{"formula": "SiHCl3* dissociation to SiHCl2* + Cl* at the (211) surface of rhodium", "xc": "r²SCAN+rVV10//rev-vdW-DF2", "remark": "the same calculation in rev-vdW-DF2 missed its lab check; it probably has a faster way to split; the saddle is mainly another motion than the bond's breaking; the slab's lower magnetic state isn't used; further bonds break past the saddle", "activation barrier from the adsorbed reactant [eV]": 0.09, "energy of the transition state relative to the gas-phase reactant [eV]": -1.06}
{"formula": "CH2N* dissociation to CH2* + N* at the (111) surface of iridium", "xc": "optB88-vdW//rev-vdW-DF2", "remark": "the same calculation in rev-vdW-DF2 missed its lab check", "activation barrier from the adsorbed reactant [eV]": 1.56}
{"formula": "SiBrCl3* → SiCl3* + Br* on C49 TiSi2(021) (Si-terminated, a < c < b setting)", "xc": "rev-vdW-DF2", "remark": "this method missed its lab check; the saddle is mainly another motion than the bond's breaking", "activation barrier from the adsorbed reactant [eV]": 0.50, "energy of the transition state relative to the gas-phase reactant [eV]": 0.12}
{"formula": "CCCC(ads) → 2 C2(ads) on Ru(10-15)", "xc": "RPBE//rev-vdW-DF2", "activation barrier from the adsorbed reactant [eV]": 0.53}
{"formula": "reaction Mo(CH2CHCH2)(Cp)* → Mo(CH2CHCH2)* + (Cp)* on Mo(321)", "xc": "optB88-vdW//rev-vdW-DF2", "remark": "the same calculation in rev-vdW-DF2 missed its lab check; the barrier may be too low, as DFT didn't follow the whole path; the barrier may be far too high, as the path may not begin at the reactant's lowest pose", "activation barrier from the adsorbed reactant [eV]": 0.78}
{"formula": "reaction Ni(cyclo[C(CHCH3)CHCHCHCH])* → Ni* + cyclo[C(CHCH3)CHCHCHCH]* on Ni-terminated δ-Ni2Si(100) (axes b < a < c)", "xc": "optB88-vdW//rev-vdW-DF2", "remark": "the same calculation in rev-vdW-DF2 missed its lab check", "activation barrier from the adsorbed reactant [eV]": 0.91}
{"formula": "the reaction Pt(PF3)4* → Pt(PF3)3* + PF3* on Si-terminated PtSi(011) (axes b < a < c)", "xc": "r²SCAN+rVV10//rev-vdW-DF2", "remark": "the same calculation in rev-vdW-DF2 missed its lab check; DFT didn't follow the whole path", "activation barrier from the adsorbed reactant [eV]": 0.34, "energy of the transition state relative to the gas-phase reactant [eV]": -0.31}
{"formula": "CH3CH(CH3)N(a) → CH3C(CH3)N(a) + H(a) on the Al-terminated (001) face of θ-CuAl2", "xc": "r²SCAN+rVV10//rev-vdW-DF2", "remark": "the same calculation in rev-vdW-DF2 missed its lab check", "activation barrier from the adsorbed reactant [eV]": 1.01}
{"formula": "Al(C2H5)2F(a) → Al(C2H5)2(a) + F(a) on the Al-terminated (110) face of Al3Ta", "xc": "rev-vdW-DF2", "remark": "this method missed its lab check", "activation barrier from the adsorbed reactant [eV]": 0.66, "energy of the transition state relative to the gas-phase reactant [eV]": -1.08}
{"formula": "dissociation of cyclo[CH2CH2CH2CH2CH2CH2]* into cyclo[CH2CH2CH2CH2CH2CH]* and H* on the Si-terminated (112) surface of tetragonal MoSi2", "xc": "optB88-vdW//rev-vdW-DF2", "remark": "the same calculation in rev-vdW-DF2 missed its lab check", "activation barrier from the adsorbed reactant [eV]": 1.47, "energy of the transition state relative to the gas-phase reactant [eV]": 0.91}
{"formula": "reaction W((CH3)3CN)2(N(CH3)2)* → W((CH3)3CN)(N(CH3)2)* + (CH3)3CN* on Si-terminated tetragonal WSi2(112)", "xc": "rev-vdW-DF2", "remark": "this method missed its lab check", "activation barrier from the adsorbed reactant [eV]": 1.18}
{"formula": "the reaction Co(Me-amd)* → Co* + Me-amd* on Co/Si-terminated CoSi(100)", "case": "Me-amd: N,N'-dimethylacetamidinate", "xc": "RPBE//rev-vdW-DF2", "activation barrier from the adsorbed reactant [eV]": 0.56}
{"formula": "elementary step Mo(NH)F* → MoF* + NH* on the Mo/N termination of β-Mo2N(001)", "xc": "RPBE//rev-vdW-DF2", "remark": "the barrier may be far too high, as the path may not begin at the reactant's lowest pose", "activation barrier from the adsorbed reactant [eV]": 1.16}
{"formula": "scission of surface-bound Sc(C2H5)Br2 into surface-bound ScBr2 and C2H5 on the Al/Sc termination of Al3Sc(111)", "xc": "RPBE//rev-vdW-DF2", "activation barrier from the adsorbed reactant [eV]": 0.58}
{"formula": "the reaction Al(CH3)3F* → Al(CH3)2F* + CH3* on Al-terminated γ-TiAl(110)", "xc": "RPBE//rev-vdW-DF2", "activation barrier from the adsorbed reactant [eV]": 0.33}
{"formula": "reaction AlCpCl* → Al(Cp)* + Cl* on Al/Rh-terminated RhAl(110)", "xc": "r²SCAN+rVV10//rev-vdW-DF2", "remark": "the same calculation in rev-vdW-DF2 missed its lab check", "activation barrier from the adsorbed reactant [eV]": 0.82}
{"formula": "SiHCl3(a) → SiCl3(a) + H(a) on the Si-terminated (10-12) face of NbSi2", "xc": "rev-vdW-DF2", "remark": "this method missed its lab check; the saddle is mainly another motion than the bond's breaking", "activation barrier from the adsorbed reactant [eV]": 0.14, "energy of the transition state relative to the gas-phase reactant [eV]": -0.26}
{"formula": "CHOH* ⟶ HCO* + H* at the Si-terminated (011) facet of RhSi (MnP structure type, lattice constants b < a < c)", "xc": "optB88-vdW//rev-vdW-DF2", "remark": "the same calculation in rev-vdW-DF2 missed its lab check", "activation barrier from the adsorbed reactant [eV]": 0.47}
{"formula": "reaction Ni(CH3N(CH3)CH2C(CH3)O)(dmap)* → Ni(dmap)* + CH3N(CH3)CH2C(CH3)O* on Si-terminated NiSi2(111)", "case": "dmap: 1-dimethylamino-2-propoxide", "xc": "RPBE//rev-vdW-DF2", "activation barrier from the adsorbed reactant [eV]": 0.40}
{"formula": "CH3C(O)CHC(O)O* dissociation to CH3C(O)CHCO* + O* at the (111) surface of copper", "xc": "r²SCAN+rVV10//rev-vdW-DF2", "remark": "the same calculation in rev-vdW-DF2 missed its lab check", "activation barrier from the adsorbed reactant [eV]": 1.42}
{"formula": "surface reaction Ir(CH2CHCH2)(CO)(a) → Ir(CH2CHCH2)(a) + CO(a) over Si-terminated IrSi(011) (axes b < a < c)", "xc": "rev-vdW-DF2", "remark": "this method missed its lab check; the barrier may be too low, as DFT didn't follow the whole path", "activation barrier from the adsorbed reactant [eV]": 0.84}
{"formula": "the reaction Al(C2H5)2Cl* → Al(C2H5)2* + Cl* on Al-terminated RuAl(100)", "xc": "RPBE//rev-vdW-DF2", "remark": "the saddle has no imaginary mode on a rigid slab", "activation barrier from the adsorbed reactant [eV]": 0.44, "energy of the transition state relative to the gas-phase reactant [eV]": -0.32}
{"formula": "the reaction Al(CH3CH(CH2)CH3)3Cl* → Al(CH3CH(CH2)CH3)3* + Cl* on Al-terminated Al3Ti(110)", "xc": "rev-vdW-DF2", "remark": "this method missed its lab check; only an estimate, as no saddle converged", "activation barrier from the adsorbed reactant [eV]": 0.50}